{"compound": "a free-standing (011) film of 8 cation layers cut from polar orthorhombic (Pca21) HfO2", "system": "polar axis c, with 2 × (O replaced by 2 F) on each face per 37 Å² cell", "method": "r2SCAN+rVV10", "remark": "not checked against measurements; includes the effect of the field from its faces' net charge", "surface excess energy per unit area, averaged over the top and bottom surfaces and referenced to the crystal and free HF and H2O at 0 K [J m-2]": -0.053, "relative energy (references: monoclinic P21/c bulk, free HF and free H2O, 0 K) [meV per cation]": 29.5}
{"compound": "free-standing (111) slab of polar orthorhombic (Pca21) ZrO2 with 5 cation layers", "system": "polar c axis, coverage of 2 H2O per 46 Å² on each face", "method": "r2SCAN+rVV10", "remark": "not checked against measurements; includes the effect of the field from its faces' net charge; it may have no barrier to the lower form; only metastable", "slab energy in excess of the bulk crystal and free H2O at 0 K, divided by the total area of both surfaces [J m-2]": 0.565, "formation energy relative to monoclinic P21/c bulk and gas-phase H2O at 0 K [meV per cation]": 196.2, "excess energy over the most stable geometry identified for the same slab [meV per cation]": 3}
{"compound": "free-standing (011) slab of polar orthorhombic (Pca21) Hf0.5Zr0.5O2 with 8 cation layers", "system": "polar axis along c, alternating Hf and Zr planes, 1 H2O adsorbed per 37 Å² surface cell on each side", "method": "PBEsol on r2SCAN+rVV10 geometries", "remark": "not checked against measurements; includes the effect of the field from its faces' net charge; it may have no barrier to the lower form; only metastable", "slab energy in excess of the bulk crystal and free H2O at 0 K, divided by the total area of both surfaces [J m-2]": 0.880, "formation energy relative to monoclinic P21/c bulk and gas-phase H2O at 0 K [meV per cation]": 312.5}